DFT results

rhombohedral Au6 Ga3 Sr2 in No. 167, r2SCAN structure by PBEsol + Boltzmann transport with a constant mean free path (remark: the same calculation in r2SCAN missed its lab check) -> Hall carrier density at 295 K from the absolute value of the average Hall coefficient 1.06 ×10²² cm⁻³, Hall mobility at 295 K normalized to a 1 nm mean free path 2.35 cm² V⁻¹ s⁻¹
bare CoSi2(111), ending in a Si-Co-Si trilayer, C atom (bonded to 3 F and C) of intact adsorbed CF3COOH, coverage 0.91 per nm² by RPBE ΔSCF on r2SCAN+rVV10 geometries (remark: its lab check passed, but had no case like this; at best metastable, as a reacted form is lower) -> C 1s core-level binding energy relative to EF (calibrated against one experimental peak) 291.67 eV
amorphous SiO2 with 4.1 OH per nm², band of the Si-O stretch of OH bonded to Si (mixed with the motion of the slab's own bonds; the lower in wavenumber of 2 such; one mode per cell) at the reacting site before the step O-H* + SiPh(OMe)3 → O-SiPh(OMe)2* + MeOH, 1.5 nm² cell by DFT-PBEsol (remark: not checked against measurements; one small patch, and a learned potential made the glass; less sure, as it couples to atoms that were held; rough, from few k-points) -> infrared intensity per cell, sum of the two in-plane polarizations 77 km/mol
Si(100)-(2×1), with one H on each dimer atom, trichloro(cyclopentadienyl)hafnium adsorbed, 1.18 nm² cell, gas at 10 Pa by transition-state theory on ωB97M-V//r2SCAN+rVV10 (remark: not checked against measurements) -> log₁₀ of the equilibrium fractional surface coverage of the undissociated molecule at 250 °C, reactions excluded -8.5
electron-impact fragmentation of InFBr2 gas into the cation InFBr⁺ and the atomic anion Br⁻ by PBE0-D3(BJ)//ωB97X-D3(BJ) (remark: not checked against measurements) -> thermochemical onset at 0 K 8.18 eV
reaction [Sn(NH3)(H2O)5]²⁺ ⇌ [Sn(NH3)(OH)(H2O)3]⁺ + H2O + H⁺ in aqueous solution by r2SCAN-D4/SMD//B3LYP-D4 with no outer waters and a literature proton hydration energy (remark: the same calculation in ωB97M-V/SMD missed its lab check; the method's mean absolute error on like measurements is 4.0 log units) -> pKa value at 25 °C 0.9
gas-phase ligand exchange Rh(C2H4)2Cp + Al(CH3)3 → Rh(C2H4)2(CH3) + Al(CH3)2Cp by ωB97X-D3(BJ) -> bond length r(Rh–C) (reactant 1, reacting bond) 2.20 angstrom, MBO(Rh–C) for the reacting bond in the first reactant 1.83, Hirshfeld atomic charge on rhodium in reactant 1 0.37 e, Al–C bond length (reacting bond, second reactant) 1.96 angstrom, MBO of the reacting Al–C bond in reactant 2 1.05, Hirshfeld atomic charge q(Al) in the second reactant 0.59 e
melt-quenched amorphous InGaZnO4 (quench rate 270 K/ps), O atom (of a hydroxyl; neighbours In at 2.31 Å (which has 4 O), In at 2.40 Å (6 O), In at 2.46 Å (7 O), In at 2.57 Å (6 O); H at 0.976 Å; 0.98 Å from the defect) at interstitial H (charge -1; as a hydroxyl; nearest metals Zn at 2.3 Å, In at 2.5 Å, In at 2.6 Å, In at 2.7 Å and In at 2.9 Å) by HSE06 on r2SCAN geometries (remark: such values missed their lab check; a learned potential made the glass; metals trap two of the electrons, and in HSE06 such forms are almost never as stable as charge +1) -> ¹⁷O NMR quadrupolar coupling parameter C_Q -4.95 MHz, ηQ 0.31
tetragonal Ti2N (dititanium nitride) in No. 136, O trapped at a vacancy of N, O next to 6 Ti by DFT-r2SCAN (remark: rough, from a coarse k-mesh) -> Ω_rel -0.4 Å^3
diffusion of the interstitial H along the Σ3 (111)[1-10] symmetric tilt grain boundary in CsCl-type NiAl by RPBE (remark: not checked against measurements) -> ΔEm ([1-10]) 0.77 eV, ΔEm ([11-2]) 0.77 eV, minimum migration barrier over directions, relative to the bulk value 0.27 eV, migration barrier in the easiest direction minus the bulk's, plus the segregation energy -0.33 eV
hexagonal WC (tungsten carbide) in No. 187, vacancy-assisted silver migration, on C's site, paired with a vacancy of C by PBEsol on r2SCAN geometries (remark: not checked against measurements; an upper bound; activation energies built on it missed their lab check) -> Em in the (001) plane 3.47 eV, upper bound on the 3D migration barrier 5.10 eV, E_saddle,max (solute hops) − E_min (solute–vacancy pair) 1.63 eV
the gas-phase dissociative electron attachment e⁻ + GeMe3F → GeMe3⁻ + F by ωB97M-V//ωB97X-D3(BJ) (remark: not checked against measurements) -> thermochemical onset at 0 K 4.54 eV
CH3 adsorbed on Mo(110) precovered with 10.7 F per nm², 1.12 nm² cell by optB88-vdW//rev-vdW-DF2 (remark: the same calculation in rev-vdW-DF2 missed its lab check on clean surfaces; the layer has a lower arrangement that the search missed) -> energy of adsorption (negative = exothermic) -2.26 eV, shift in adsorption energy vs. the clean surface (positive if weaker) 0.31 eV
HfO2:Sn (Pca2₁, Sn on 6.25% of cation sites), stress-free, one quasi-random Hf30Sn2O64 cell, uniform polarization reversal with the polar and spacer layers swapping roles by DFT-PBEsol (remark: not checked against measurements) -> polarisation switching barrier 69.0 meV per formula unit, energy difference between the reversed and initial states at fixed dopant positions 0.0 meV per formula unit, half of the polarisation reversal 2P_s along the c-axis 52.8 μC cm⁻²
Sb substituting for Si at the metastable form of the coincidence interface of Si-terminated NiSi2(111) with O-terminated α-quartz SiO2(0001), substituting for Si 0.7 Å from the interface plane, one solute atom per 0.88 nm², matched at 7:4 surface cells, rotated by 19.1°, SiO2 strained by 2.4% and 2.4% by DFT-r2SCAN (remark: not checked against measurements; an idealized interface, with no sites tried inside the SiO2; the partner has distorted; the clean interface may be only metastable) -> segregation energy from substitutional solution in the NiSi2 bulk (negative when the solute is bound) -1.49 eV
OSiO adsorbed on Al-terminated RuAl(100) by rev-vdW-DF2 (remark: this method missed its lab check) -> formation energy relative to H2O(g), SiH4(g) and H2(g) -3.22 eV
isolated neutral Ir–Pt atom pair, lowest electronic state found, spin-unrestricted by scalar-relativistic r2SCAN -> ⟨S²⟩ value at R = 1.6 Å 3.77, ⟨S²⟩ value at R = 1.8 Å 3.77, ⟨S²⟩ value at R = 2 Å 3.77, ⟨S²⟩ value at R = 2.2 Å 3.81
substitutional hydrogen on an oxygen site, H_O, in amorphous indium gallium zinc oxide (In:Ga:Zn = 5:1:6), charge -1, with H bonded to Zn at 1.66 Å, Zn at 1.71 Å, and 2.60 Å from the nearest O by DFT-r2SCAN (remark: a learned potential made the glass; this method's wavenumbers just missed their lab check) -> top harmonic frequency among the H vibrations 1648 cm-1, net Bader charge of H -0.47 e
ion-pair process e⁻ + AlH2(AsH3) → [AlH2]⁻ + [AsH3]⁺ + e⁻ (gas phase) by CCSD(T)//ωB97X-D3(BJ) (remark: not checked against measurements) -> thermochemical onset at 0 K 9.00 eV
single Ru adatom at a type-A step edge (square microfacet) of Ru(0001) with every third edge atom replaced by Sn by r2SCAN+rVV10 (remark: this method missed its lab check on metal adatoms; the adatom is metastable, as it's lower once it enters or rearranges the surface; functionals disagree on its spin; the slab's magnetism may be an artefact; the added element's arrangement is assumed) -> E_ads at the step foot (vs. free atom, negative = bound) -6.312 eV
orthorhombic ZrSi2 (zirconium disilicide) in No. 63, antisite disorder, long-range order parameter 0.89, where 1 is ordered and 0 random by DFT-PBEsol -> theoretical density 4.92 g/cm3, volumetric strain with respect to the ideal crystal with an equal number of sites (error bar of at least 0.5 percentage points) 1.6 %
ion-pair process e⁻ + Zn(GeH3)Cl → [ZnCl]⁻ + [GeH3]⁺ + e⁻ (gas phase) by ωB97M-V//ωB97X-D3(BJ) (remark: not checked against measurements) -> thermochemical onset at 0 K 8.71 eV
hydroxylated anatase TiO2(001), with 4.7 terminal OH per nm², reaction OH* + aniline → NHPh* + H2O (surface group's replacement), 1.28 nm² cell by RPBE//r2SCAN+rVV10 (remark: not checked against measurements) -> adsorption energy before reaction (negative if bound) 0.19 eV, overall reaction energy, from separated reactants to separated products 0.87 eV, reaction energy excluding product desorption (separated reactants to adsorbed products) 1.30 eV, desorption energy of the gas-phase product -0.43 eV
adsorbed CHNCH on Al/Co-terminated CoAl(110) by optB88-vdW//rev-vdW-DF2 (remark: the same calculation in rev-vdW-DF2 missed its lab check) -> formation energy relative to CH4(g), NH3(g) and H2(g) 3.11 eV
F-doped silicon oxide (SiOF) with 7 at.% F (amorphous Si36F8O68 model), one Ar atom, at one cell's bottleneck, in a ring of 11 Si and 11 O atoms, centred 2.1 Å from the nearest atom of the undisturbed glass, closest contact Ar to O 2.78 Å, at the transition state by r2SCAN+rVV10 (remark: the glass is a bond-switching model) -> q_Bader(Ar) 0.00 e, Δr_max of the host atoms 0.81 angstrom, glass strain energy 0.45 eV
hexagonal Ba1 Ga1 Ge1 in No. 194, r2SCAN structure by r2SCAN + spin-orbit coupling -> specific Sharvin conductance, (0001) plane 0.261 ×10¹⁵ S/m², specific Sharvin conductance, (10-10) plane 0.315 ×10¹⁵ S/m², specific Sharvin conductance, (11-20) plane 0.316 ×10¹⁵ S/m², specific Sharvin conductance, (10-11) plane 0.314 ×10¹⁵ S/m²
TiF3 adspecies on the Al termination of Al3Ti(110) by rev-vdW-DF2 (remark: this method missed its lab check on binding energies) -> Gibbs free energy change on adsorption (harmonic) at 200 °C and 10 Pa -1.08 eV, Gibbs free energy change on adsorption (harmonic) at 300 °C and 10 Pa -0.79 eV, Gibbs free energy change on adsorption (harmonic) at 400 °C and 10 Pa -0.51 eV
single K atom on freestanding pristine monolayer 1T-ZrS2 by RPBE on r2SCAN+rVV10 geometries (remark: not checked against measurements; may not be converged) -> through-sheet diffusion barrier from where the atom lands 5.56 eV
trivalent germanium center back-bonded to three silicon atoms near the SiO2/Si0.75Ge0.25(001) interface (relaxed Si0.75Ge0.25), 0.5 Å into the Si0.75Ge0.25 from interface 2, total charge +1, reaction: Ge-H + H on an anion → bare Ge + H2 by DFT-r2SCAN (remark: one path at one site in one model; the same calculation in HSE06 missed its lab check) -> EIS relative to isolated DB⁰ + H2(g) + h⁺ at the Si0.75Ge0.25 VBM 0.27 eV, E_saddle w.r.t. isolated dangling bond (q = 0) + H2(g) + hole at the Si0.75Ge0.25 VB edge 0.60 eV, product-state energy referenced to the neutral dangling bond alone, gaseous H2 and a hole at the valence band edge of Si0.75Ge0.25 0.36 eV
hexagonal Re (rhenium) in No. 194, hydrogen hopping between interstitial positions by PBEsol on rescaled r2SCAN geometries (remark: the same calculation in r2SCAN missed its lab check on activation energies) -> [001] migration barrier ΔE_mig without zero-point vibrational energy (ZPVE) 0.53 eV, energy barrier for [001] diffusion with zero-point vibrational energy from r2SCAN 0.61 eV
perovskite SrTiO3 with 1 Ti replaced by Zr in a supercell of 4 formula units, (001) film clamped to the lattice of SrVO3, space group P4, pseudocubic axes a ≤ b by DFT-PBEsol (remark: the same calculation in PBEsol on the r2SCAN+rVV10 structure missed its lab check; for one orientation of the dopants) -> optical dielectric constant along the a axis 5.73, high-frequency dielectric constant along b 5.73, c-axis electronic dielectric constant 5.30
loss of Cl⁻ from gaseous CoCl2(NH2)⁻ to give CoCl(NH2) by ωB97M-V//ωB97X-D3(BJ) (remark: not checked against measurements) -> ΔE of dissociation at 0 K 2.16 eV